| crystal | symmetry | case | experiment | theory | remark | result |
|---|---|---|---|---|---|---|
| SrMg2N2 | No. 99 | - | - | LDA | doubtful: it includes the strain energy of another functional's geometry | E_f -0.90 eV/atom |
| SiSn | No. 186 | - | - | PBEsol | - | volume 26.9 Å³ per atom |
| CoCdSb2S2 | Pm | - | - | LDA | - | unit-cell parameter a 5.159 angstrom; unit cell dimension b 3.720 angstrom; cell length c 6.206 angstrom; density 6.679 g/cm³; average nearest-neighbor distance 2.390 angstrom; cell angle beta (conventional cell) 91.32 deg |
| BaPbTiSnO6 | No. 129 | - | - | RPBE | doubtful: it includes the strain energy of another functional's geometry | E_f -2.05 eV/atom |
| Sn3SiC4 | P-43m | P-43m order | - | MACE-MPA-0 (machine-learned potential) | - | volume 14.8 Å³ per atom |
| CoPdSi2 | No. 4 | biaxial ε∥ = +2%, (001) plane | - | PBEsol | - | electronic density of states near the Fermi level (within about 0.2 eV) 0.425 states/eV per atom; strain energy Es 6.842 meV/atom; half-trace of the in-plane stress tensor (compression negative) 4.421 GPa |
| Pd3Bi2S2 | No. 166 | - | - | LDA (VWN) | - | electronic density of states near the Fermi level (within about 0.2 eV) 0.450 states/eV per atom |
| InGaP2 | No. 31 | shear strain of +4.5% between the [001] and [100] directions | - | PET-OMAD-S+D3(BJ) (machine-learned potential) | - | strain energy Es 4.213 meV/atom; shearing stress 1.346 GPa |
| PdNi3Si4 | Pm | - | - | GFN1-xTB (tight binding) | doubtful: it relaxed to a cell whose proportions differ from the given one's by over 8% | volume 14.4 Å³ per atom |
| V4CrN5 | No. 87 | - | - | r2SCAN | - | net spin moment 0.28 Bohr magnetons per atom |
| MgSn5O6 | - | sheet | - | PBE0@PBE | doubtful | E_vac − E_VBM 6.05 eV |
| HgGa2S4 (mercury thiogallate) | No. 39 | - | - | GLLB-SC | doubtful | mh* (harmonic average over directions) 1.015 m0 |
| Mn2NiCo | No. 25 | - | - | PBE | - | net spin moment 0.16 Bohr magnetons per atom |
| Li8ZrO6 | R-3 | - | density = 2.99 g/cm³ | PBEsol | - | density 3.040 g/cm³; average nearest-neighbor distance 1.929 angstrom; unit-cell parameter a 5.458 angstrom; cell length c 15.42 angstrom; average nearest-neighbor distance at the 6-coordinate Zr site 2.114 angstrom |
| Al3GaN4 | No. 221 | - | - | PBEsol | without LO-TO splitting | highest phonon wavenumber at q = 0 (without LO–TO splitting) 676 cm-1 |
| Ti4AlN3 | P63/mmc | +1.6% biaxial strain in the (0001) plane, other dimensions held | - | CHGNet 0.3.0 (machine-learned potential) | - | strain energy Es 6.727 meV/atom; half-trace of the in-plane stress tensor (compression negative) 5.963 GPa |